Crystal; Space group; observed; Method; Result
PuSc3Li4S8; R-3m; -; r2SCAN shifted to the HSE06 gap; "refractive index at long wavelengths 2.48; electronic permittivity 6.17; refractive index at 589 nm 2.82; birefringence at long wavelengths 0.249; birefringence at 589 nm 0.752; onset of direct absorption at 1 per μm 1.82 eV"
As3Cl11; Cm; -; r2SCAN+rVV10 shifted to the HSE06 gap; "refractive index at long wavelengths 1.77; electronic permittivity 3.12; refractive index at 589 nm 1.80; birefringence at long wavelengths 0.167; birefringence at 589 nm 0.184; Abbe number 28"
CdBaSbF; P4/nmm; -; r2SCAN+rVV10 shifted to the HSE06 gap; "refractive index at long wavelengths 2.92; electronic permittivity 8.55; refractive index at 589 nm 3.48; birefringence at long wavelengths 0.211; birefringence at 589 nm 0.508; onset of direct absorption at 1 per μm 2.29 eV"
BiHgF5; C2/c; -; r2SCAN shifted to the HSE06 gap; "refractive index at long wavelengths 1.77; electronic permittivity 3.14; refractive index at 589 nm 1.80; birefringence at long wavelengths 0.081; birefringence at 589 nm 0.088; Abbe number 36"
TlICl; I4/mmm; -; r2SCAN shifted to the HSE06 gap + spin-orbit coupling; "refractive index at long wavelengths 2.29; electronic permittivity 5.26; refractive index at 589 nm 2.53; birefringence at long wavelengths 0.769; birefringence at 589 nm 1.115; onset of direct absorption at 1 per μm 2.43 eV"
TiSiTe3; R-3; -; r2SCAN+rVV10 shifted to the HSE06 gap; "refractive index at long wavelengths 3.45; electronic permittivity 11.9; refractive index at 589 nm 3.19; birefringence at long wavelengths 0.927; birefringence at 589 nm 0.749; onset of direct absorption at 1 per μm 1.41 eV"
BiTl2KBr6; R3; -; r2SCAN+rVV10 shifted to the HSE06 gap; "refractive index at long wavelengths 2.04; electronic permittivity 4.15; refractive index at 589 nm 2.13; birefringence at long wavelengths 0.035; birefringence at 589 nm 0.040; Abbe number 15"
Sn2Bi2Se5; P-3m1; -; r2SCAN+rVV10 shifted to the HSE06 gap; "refractive index at long wavelengths 4.79; electronic permittivity 22.9; refractive index at 589 nm 5.58; birefringence at long wavelengths 0.176; birefringence at 589 nm 0.842; onset of direct absorption at 1 per μm 0.81 eV"
SnIn2ZnCl6; P1; -; r2SCAN+rVV10 shifted to the HSE06 gap; "refractive index at long wavelengths 2.13; electronic permittivity 4.55; refractive index at 589 nm 2.27; birefringence at long wavelengths 0.131; birefringence at 589 nm 0.206; Abbe number 9.4"
NiSn2F6; C2/c; -; r2SCAN+U shifted to the HSE06 gap; "refractive index at long wavelengths 1.76; electronic permittivity 3.11; refractive index at 589 nm 1.81; birefringence at long wavelengths 0.052; birefringence at 589 nm 0.066; Abbe number 22"
Nb4Mn2Bi4Sr4O23; C2/m; -; r2SCAN+U shifted to the HSE06 gap; "refractive index at long wavelengths 2.28; electronic permittivity 5.18; refractive index at 589 nm 2.37; birefringence at long wavelengths 0.026; birefringence at 589 nm 0.034; onset of direct absorption at 1 per μm 2.83 eV"
C2H7BaO8P; P2_1/c; -; r2SCAN+rVV10 shifted to the HSE06 gap; "refractive index at long wavelengths 1.60; electronic permittivity 2.55; refractive index at 589 nm 1.61; birefringence at long wavelengths 0.072; birefringence at 589 nm 0.074; Abbe number 67"
AgCa2BaF8; P-1; -; r2SCAN shifted to the HSE06 gap; "refractive index at long wavelengths 1.56; electronic permittivity 2.42; refractive index at 589 nm 1.58; birefringence at long wavelengths 0.118; birefringence at 589 nm 0.143; Abbe number 30"
YAgS2; R-3m; -; r2SCAN+rVV10 shifted to the HSE06 gap; "refractive index at long wavelengths 2.26; electronic permittivity 5.13; refractive index at 589 nm 2.39; birefringence at long wavelengths 0.158; birefringence at 589 nm 0.174; Abbe number 14"
Co12Sr18O35; P1; -; r2SCAN+U shifted to the HSE06 gap; "refractive index at long wavelengths 2.10; electronic permittivity 4.41; refractive index at 589 nm 2.23; birefringence at long wavelengths 0.112; birefringence at 589 nm 0.156; onset of direct absorption at 1 per μm 2.72 eV"
PbBa3Te4; Pmmm; -; r2SCAN+rVV10 shifted to the HSE06 gap; "refractive index at long wavelengths 2.71; electronic permittivity 7.35; refractive index at 589 nm 3.34; birefringence at long wavelengths 0.160; birefringence at 589 nm 0.909; onset of direct absorption at 1 per μm 2.20 eV"
C3H9BF3P; P2_1/m; -; r2SCAN+rVV10 shifted to the HSE06 gap; "refractive index at long wavelengths 1.55; electronic permittivity 2.39; refractive index at 589 nm 1.56; birefringence at long wavelengths 0.005; birefringence at 589 nm 0.005; Abbe number 68"
Ba3Ti20O40; C2/m; -; r2SCAN+U shifted to the HSE06 gap; "refractive index at long wavelengths 2.51; electronic permittivity 6.29; birefringence at long wavelengths 0.751; birefringence at 589 nm 1.685; onset of direct absorption at 1 per μm 1.32 eV; calculated onset above band gap 0.02 eV"
CaSr2Br6; P4_2/mnm; -; r2SCAN+rVV10 shifted to the HSE06 gap; "refractive index at long wavelengths 1.71; electronic permittivity 2.94; refractive index at 589 nm 1.74; birefringence at long wavelengths 0.025; birefringence at 589 nm 0.026; Abbe number 35"
AlCaNaSi2O7; Cmm2; AlCaNaSi2O7 (sodium melilite, P-421m): refractive index 1.575 (at 589 nm, along c); r2SCAN shifted to the HSE06 gap; "refractive index at long wavelengths 1.60; electronic permittivity 2.55; refractive index at 589 nm 1.61; birefringence at long wavelengths 0.020; birefringence at 589 nm 0.020; Abbe number 71"
IrGaAcO6; P312; -; r2SCAN shifted to the HSE06 gap; "refractive index at long wavelengths 2.38; electronic permittivity 5.69; refractive index at 589 nm 2.97; birefringence at long wavelengths 0.147; birefringence at 589 nm 0.778; onset of direct absorption at 1 per μm 1.90 eV"
Bi2TaO5F; Pca21; -; r2SCAN shifted to the HSE06 gap; "refractive index at long wavelengths 2.23; electronic permittivity 4.96; refractive index at 589 nm 2.29; birefringence at long wavelengths 0.100; birefringence at 589 nm 0.111; Abbe number 27"
AlHgAgF6; P-31c; -; r2SCAN shifted to the HSE06 gap; "refractive index at long wavelengths 1.57; electronic permittivity 2.47; refractive index at 589 nm 1.59; birefringence at long wavelengths 0.045; birefringence at 589 nm 0.048; Abbe number 31"
Tc2CuCsO8; P-3; -; r2SCAN shifted to the HSE06 gap; "refractive index at long wavelengths 2.36; electronic permittivity 5.57; refractive index at 589 nm 3.35; birefringence at long wavelengths 0.236; birefringence at 589 nm 0.742; onset of direct absorption at 1 per μm 1.95 eV"
Sr6YScB6O18; R-3; -; r2SCAN shifted to the HSE06 gap; "refractive index at long wavelengths 1.72; electronic permittivity 2.95; refractive index at 589 nm 1.73; birefringence at long wavelengths 0.012; birefringence at 589 nm 0.013; Abbe number 62"
CaSO4; I4_1/amd; "CaSO4 (anhydrite): refractive index 1.576 (at 589 nm, anisotropic crystal); CaSO4 (anhydrite, Cmcm): electronic permittivity 2.5 (polycrystal, optical frequencies), size of the birefringence 0.044 (at 589 nm)"; r2SCAN shifted to the HSE06 gap; "refractive index at long wavelengths 1.63; electronic permittivity 2.67; refractive index at 589 nm 1.64; birefringence at long wavelengths 0.056; birefringence at 589 nm 0.058; Abbe number 81"
Rb2PH; Pnma; -; r2SCAN+rVV10 shifted to the HSE06 gap; "refractive index at long wavelengths 1.92; electronic permittivity 3.69; refractive index at 589 nm 2.19; birefringence at long wavelengths 0.077; birefringence at 589 nm 0.203; onset of direct absorption at 1 per μm 2.19 eV"
CaSeO4; I4_1/amd; -; r2SCAN shifted to the HSE06 gap; "refractive index at long wavelengths 1.71; electronic permittivity 2.92; refractive index at 589 nm 1.73; birefringence at long wavelengths 0.079; birefringence at 589 nm 0.083; Abbe number 58"
Cd3CuRb4F12; I4/mmm; -; r2SCAN shifted to the HSE06 gap; "refractive index at long wavelengths 1.48; electronic permittivity 2.18; refractive index at 589 nm 1.49; birefringence at long wavelengths 0.007; birefringence at 589 nm 0.007; Abbe number 86"
Li2Cu2ZrS4; C2/m; -; r2SCAN shifted to the HSE06 gap; "refractive index at long wavelengths 2.80; electronic permittivity 7.82; refractive index at 589 nm 3.18; birefringence at long wavelengths 0.370; birefringence at 589 nm 0.772; onset of direct absorption at 1 per μm 1.46 eV"
NbPdI6; C2/m; -; r2SCAN+rVV10 shifted to the HSE06 gap; "refractive index at long wavelengths 2.70; electronic permittivity 7.32; refractive index at 589 nm 3.28; birefringence at long wavelengths 0.133; birefringence at 589 nm 0.647; onset of direct absorption at 1 per μm 1.47 eV"
MgHoRbBr6; P-31c; -; r2SCAN+rVV10 shifted to the HSE06 gap; "refractive index at long wavelengths 1.74; electronic permittivity 3.02; refractive index at 589 nm 1.77; birefringence at long wavelengths 0.016; birefringence at 589 nm 0.018; Abbe number 33"